{"compound": "monoclinic InGa2NAsP", "space_group": "#6", "system": "Pm order with 56% unlike pairs", "method": "DFT-LDA", "remark": "doubtful: it includes the strain energy of another functional's geometry", "energy relative to the Pm ordering with 67% unlike pairs [meV atom⁻¹]": -0.878}